DFT results

With GGA-PBEsol, we obtain for BaBi2S3O3 [Cm] an isotropic shear modulus μ (Hill approximation) of 17.32 GPa, an E_Hill of 46.92 GPa, a highest zone-center phonon frequency of the computed cell of 449.4 1/cm, a νH of 0.354, an aggregate compressional wave velocity VP of 3.572 km s⁻¹ and a transverse sound velocity vt of the polycrystalline aggregate of 1.696 km s⁻¹.
Calculations on PtNiAgAl3 [P4mm] with MACE-MPA-0 (machine-learned potential) (remark: doubtful: it relaxed to a cell whose proportions differ from the given one's by over 8%) yield an isotropic shear modulus μ (Hill approximation) of 37.84 GPa, an E_Hill of 103.0 GPa, a second-order elastic constant C11 of 174.4 GPa, a second-order elastic constant C12 of 103.5 GPa, a second-order elastic constant C13 of 104.8 GPa and a second-order elastic constant C33 of 148.1 GPa.
Calculations on Fe₃As₂ (iron arsenide) [P3̄m1] with SevenNet-0 (machine-learned potential) yield an isotropic shear modulus μ (Hill approximation) of 15.58 GPa, an E_Hill of 44.62 GPa, a second-order elastic constant C11 of 153.8 GPa, a second-order elastic constant C12 of 119.6 GPa, a second-order elastic constant C13 of 81.40 GPa and a second-order elastic constant C33 of 130.6 GPa.
Calculations on RhCu2In [P4/mmm] with SevenNet-l3i5 (machine-learned potential) yield an isotropic shear modulus μ (Hill approximation) of 36.95 GPa, an E_Hill of 101.3 GPa, a second-order elastic constant C11 of 161.1 GPa, a second-order elastic constant C12 of 131.3 GPa, a second-order elastic constant C13 of 111.8 GPa and a second-order elastic constant C33 of 146.4 GPa.
Calculations on intermetallic CaZn₄ [I4/mmm] with PET-MAD-S 1.6 (machine-learned potential) (remark: doubtful: it relaxed to a cell whose proportions differ from the given one's by over 8%) yield an isotropic shear modulus μ (Hill approximation) of 25.21 GPa, an E_Hill of 65.83 GPa, a second-order elastic constant C11 of 97.15 GPa, a second-order elastic constant C12 of 24.02 GPa, a second-order elastic constant C13 of 47.66 GPa and a second-order elastic constant C33 of 74.84 GPa.
Calculations on HfV₂PtS₈ (hafnium vanadium platinum sulfide) [C2/m] with SevenNet-0 (machine-learned potential) yield an isotropic shear modulus μ (Hill approximation) of 13.72 GPa, an E_Hill of 36.27 GPa, a νH of 0.322, an aggregate compressional wave velocity VP of 3.171 km s⁻¹, a transverse sound velocity vt of the polycrystalline aggregate of 1.625 km s⁻¹ and a Debye temperature ΘD from the average sound velocity of 201.4 K.
With PET-OMat-S (machine-learned potential), we obtain for intermetallic CrPdFe₄ [F4̄3m] an isotropic shear modulus μ (Hill approximation) of 84.83 GPa, an E_Hill of 211.7 GPa, a second-order elastic constant C11 of 238.7 GPa, a second-order elastic constant C12 of 90.60 GPa, a second-order elastic constant C44 of 92.87 GPa and a highest zone-center phonon frequency of the computed cell of 373.9 1/cm.
With GGA-PBEsol, we obtain for Ta5NbAs2P4 [P1] an isotropic shear modulus μ (Hill approximation) of 117.0 GPa, an E_Hill of 295.3 GPa, a highest zone-center phonon frequency of the computed cell of 411.1 1/cm, an alloy formation enthalpy from the Fdd2 parent compounds Nb₃AsP₂ and Ta₃AsP₂ of -0.825 meV atom⁻¹, a νH of 0.262 and an aggregate compressional wave velocity VP of 5.739 km s⁻¹.
With MACE-MPA-0 (machine-learned potential), we obtain for LiSb₃O₄Cl₂ [Amm2] an isotropic shear modulus μ (Hill approximation) of 14.76 GPa, an E_Hill of 39.07 GPa, a νH of 0.323, an aggregate compressional wave velocity VP of 3.398 km s⁻¹, a transverse sound velocity vt of the polycrystalline aggregate of 1.736 km s⁻¹ and a Debye temperature ΘD from the average sound velocity of 224.4 K.
With GGA-PBEsol, we obtain for Sr₄AlGa₃O₁₀ (strontium aluminum gallium oxide) [Fmm2] an isotropic shear modulus μ (Hill approximation) of 52.14 GPa, an E_Hill of 136.8 GPa, a νH of 0.312, an aggregate compressional wave velocity VP of 6.037 km s⁻¹ and a transverse sound velocity vt of the polycrystalline aggregate of 3.155 km s⁻¹.
With PET-MAD-S 1.6 (machine-learned potential), we obtain for Ca4Zn3CdSi4 [Imm2] an isotropic shear modulus μ (Hill approximation) of 42.95 GPa, an E_Hill of 102.5 GPa, a highest zone-center phonon frequency of the computed cell of 334.7 1/cm, a νH of 0.194, an aggregate compressional wave velocity VP of 5.537 km s⁻¹ and a transverse sound velocity vt of the polycrystalline aggregate of 3.414 km s⁻¹.
Calculations on HfNiSi₂ (hafnium nickel silicide) [P4/nmm] with PET-OMat-S (machine-learned potential) yield an isotropic shear modulus μ (Hill approximation) of 86.61 GPa, an E_Hill of 215.6 GPa, a second-order elastic constant C11 of 236.1 GPa, a second-order elastic constant C12 of 93.42 GPa, a second-order elastic constant C13 of 97.85 GPa and a second-order elastic constant C33 of 217.0 GPa.
Calculations on CaCu₂Si₂N [I4/mmm] with MACE-MPA-0 (machine-learned potential) yield an isotropic shear modulus μ (Hill approximation) of 35.51 GPa, an E_Hill of 95.61 GPa, a second-order elastic constant C11 of 123.0 GPa, a second-order elastic constant C12 of 63.49 GPa, a second-order elastic constant C13 of 99.13 GPa and a second-order elastic constant C33 of 260.9 GPa.
With PET-OMat-S (machine-learned potential), we obtain for AuAl₄Si (gold aluminum silicide) [P4/mmm] an isotropic shear modulus μ (Hill approximation) of 33.91 GPa, an E_Hill of 90.41 GPa, a second-order elastic constant C11 of 138.7 GPa, a second-order elastic constant C12 of 55.42 GPa, a second-order elastic constant C13 of 71.08 GPa and a second-order elastic constant C33 of 142.4 GPa.
Calculations on PbSiC [Imm2] with PET-OMat-S (machine-learned potential) yield an isotropic shear modulus μ (Hill approximation) of 37.55 GPa, an E_Hill of 97.34 GPa, a νH of 0.296, an aggregate compressional wave velocity VP of 4.267 km s⁻¹, a transverse sound velocity vt of the polycrystalline aggregate of 2.297 km s⁻¹ and a Debye temperature ΘD from the average sound velocity of 285.0 K.
Calculations on CaPtMnSi2 [I-4m2] with MACE-MPA-0 (machine-learned potential) yield an isotropic shear modulus μ (Hill approximation) of 58.87 GPa, an E_Hill of 147.9 GPa, a second-order elastic constant C11 of 176.3 GPa, a second-order elastic constant C12 of 47.91 GPa, a second-order elastic constant C13 of 72.89 GPa and a second-order elastic constant C33 of 171.3 GPa.